Simulation summary

When an ordered monolayer of the carboxylic acid C13H26O2 (R-COOH → RCOO* + H*, R = dodecyl, H* on a surface anion) on wurtzite ZnO, clean (10-10) surface (surface density 4.47 molecules per nm², 3 in each cell) is calculated with rev-vdW-DF2, the number of gauche bonds in the tails is 0 per cell, the mean number of bonds to the surface is 1.33 per molecule and the mean bond length from the molecule's O to the surface's Zn is 1.97 Å.
We ran rev-vdW-DF2 on an ordered monolayer of the phosphonic acid C11H23O3P (R-PO(OH)2 → RPO3H* + H*, R = undec-10-enyl, H* on a surface anion) on bare monoclinic WO3(001) (3.69 molecules per nm², 2 per cell) (remark: protons moved, so the layer isn't quite the equation's product) and found that its number of gauche bonds in the tails is 0 per cell, its mean number of bonds to the surface is 1 per molecule and its mean bond length from the molecule's O to the surface's W is 2.17 Å.
We ran rev-vdW-DF2 on an ordered monolayer of the sulfonic acid C4H10O3S (R-SO3H → RSO3* + H*, R = butyl, H* on a surface anion) on adsorbate-free rutile-type SnO<sub>2</sub>(110) (surface density 2.33 molecules per nm², 1 in each cell) (remark: sensitive to the slab's thickness) and found that its number of gauche bonds in the tails is 0 per cell, its mean number of bonds to the surface is 2 per molecule and its mean bond length from the molecule's O to the surface's Sn is 2.22 Å.
We ran rev-vdW-DF2 on an ordered monolayer of the thiol C11H24S (R-SH → RS* + ½ H2, R = undecyl) on pristine Rh(111) (surface density 5.36 molecules per nm², 1 in each cell) and found that its number of gauche bonds in the tails is 0 per cell, its mean number of bonds to the surface is 3 per molecule and its mean bond length from the molecule's S to the surface's Rh is 2.45 Å.
When an ordered monolayer of the phosphonic acid C11H25O4P (R-PO(OH)2 → RPO3H* + ½ H2, R = 11-hydroxyundecyl) on pristine Ir(111) (surface density 5.24 molecules per nm², 1 in each cell) is calculated with rev-vdW-DF2, the number of gauche bonds in the tails is 0 per cell, the mean number of bonds to the surface is 2 per molecule and the mean bond length from the molecule's O to the surface's Ir is 2.17 Å.
We ran rev-vdW-DF2 on an ordered monolayer of the carboxylic acid C19H38O2 (R-COOH → RCOO* + ½ H2, R = octadecyl) on bare (110)-oriented RuAl surface (surface density 3.99 molecules per nm², 1 in each cell) (remark: r2SCAN+rVV10's magnetism here may be an artefact) and found that its number of gauche bonds in the tails is 0 per cell, its mean number of bonds to the surface is 2 per molecule, its bond length from the molecule's O to the surface's Al is 1.92 Å and its bond length from the molecule's O to the surface's Ru is 2.13 Å.
We ran rev-vdW-DF2 on an ordered monolayer of the aminosilane C22H49NSi (O-H* + R-SiMe2(NMe2) → O-SiMe2R* + HNMe2, R = octadecyl) on α-quartz SiO2(10-10) with 7.6 vicinal silanols per nm² (surface density 2.55 molecules per nm², 2 in each cell) and found that its number of gauche bonds in the tails is 1 per cell, its mean number of bonds to the surface is 1 per molecule and its mean bond length from the molecule's Si to the surface's O is 1.71 Å.
When an ordered monolayer of the amine C10H6F17N (R-NH2 → RNH2*, R = 1H,1H,2H,2H-perfluorodecyl) on bare β-Ga<sub>2</sub>O<sub>3</sub>(010) (surface density 1.46 molecules per nm², 1 in each cell) is calculated with rev-vdW-DF2, the number of gauche bonds in the tails is 0 per cell, the mean number of bonds to the surface is 1 per molecule and the bond length from the molecule's N to the surface's Ga is 2.02 Å.
When an ordered monolayer of the carboxylic acid C12H25NO2 (R-COOH → RCOO* + ½ H2, R = 11-aminoundecyl) on pristine Co(0001) (surface density 5.44 molecules per nm², 2 in each cell) is calculated with rev-vdW-DF2, the number of gauche bonds in the tails is 0 per cell, the mean number of bonds to the surface is 2 per molecule and the mean bond length from the molecule's O to the surface's Co is 1.99 Å.
We ran rev-vdW-DF2 on an ordered monolayer of the carboxylic acid C12H22O2 (R-COOH → RCOO* + ½ H2, R = undec-10-enyl) on bare (100)-oriented TiN surface (surface density 3.74 molecules per nm², 1 in each cell) and found that its number of gauche bonds in the tails is 0 per cell, its mean number of bonds to the surface is 2 per molecule and its mean bond length from the molecule's O to the surface's Ti is 2.08 Å.
We ran rev-vdW-DF2 on an ordered monolayer of the carboxylic acid C12H25NO2 (R-COOH → RCOO* + H*, R = 11-aminoundecyl, H* on a surface anion) on pristine α-Al<sub>2</sub>O<sub>3</sub>(0001) (surface density 2.56 molecules per nm², 1 in each cell) and found that its number of gauche bonds in the tails is 0 per cell, its mean number of bonds to the surface is 1 per molecule and its bond length from the molecule's O to the surface's Al is 1.82 Å.
When an ordered monolayer of the silanetriol C4H12O3Si (O-H* + R-Si(OH)3 → O-Si(OH)2R* + H2O, R = butyl) on hydroxylated m-HfO<sub>2</sub>(-111), 2.3 terminal OH nm⁻² and 2.3 bridging OH nm⁻² (surface density 4.58 molecules per nm², 2 in each cell) is calculated with rev-vdW-DF2 (remark: the silanes aren't cross-linked), the number of gauche bonds in the tails is 0 per cell, the mean number of bonds to the surface is 2 per molecule, the mean bond length from the molecule's Si to the surface's O is 1.65 Å and the mean bond length from the molecule's O to the surface's Hf is 2.30 Å.
When an ordered monolayer of the thiol C12H23F3S (R-SH → RS* + ½ H2, R = 12,12,12-trifluorododecyl) on bare Ni(111) (3.21 molecules per nm², 1 per cell) is calculated with rev-vdW-DF2, the number of gauche bonds in the tails is 0 per cell, the mean number of bonds to the surface is 3 per molecule and the mean bond length from the molecule's S to the surface's Ni is 2.20 Å.
We ran rev-vdW-DF2 on an ordered monolayer of the sulfonic acid C12H26O3S (R-SO3H → RSO3* + H*, R = dodecyl, H* on a surface anion) on adsorbate-free rutile-type TiO<sub>2</sub>(110) (surface density 3.49 molecules per nm², 2 in each cell) (remark: sensitive to the slab's thickness) and found that its number of gauche bonds in the tails is 0 per cell, its mean number of bonds to the surface is 1.5 per molecule and its mean bond length from the molecule's O to the surface's Ti is 2.07 Å.
We ran rev-vdW-DF2 on an ordered monolayer of the phosphonic acid C11H25O4P (R-PO(OH)2 → RPO3H* + H*, R = 11-hydroxyundecyl, H* on a surface anion) on bare (10-10)-oriented GaN surface (surface density 2.43 molecules per nm², 2 in each cell) (remark: protons moved, so the layer isn't quite the equation's product) and found that its number of gauche bonds in the tails is 3 per cell, its mean number of bonds to the surface is 2 per molecule and its mean bond length from the molecule's O to the surface's Ga is 1.85 Å.
When an ordered monolayer of the thiol C11H22S (R-SH → RS* + ½ H2, R = undec-10-enyl) on pristine Ag(111) (surface density 4.63 molecules per nm², 1 in each cell) is calculated with rev-vdW-DF2 (remark: without the metal adatoms that real thiolates bind), the number of gauche bonds in the tails is 0 per cell, the mean number of bonds to the surface is 2 per molecule and the mean bond length from the molecule's S to the surface's Ag is 2.52 Å.
When an ordered monolayer of the alkene C10H20 (C-H* + R-CH=CH2 → C-CH2CH2R*, R = octyl) on diamond(111) surface whose top C atoms each carry one H (surface density 4.56 molecules per nm², 1 in each cell) is calculated with rev-vdW-DF2, the number of gauche bonds in the tails is 0 per cell, the mean number of bonds to the surface is 1 per molecule and the bond length from the molecule's C to the surface's C is 1.59 Å.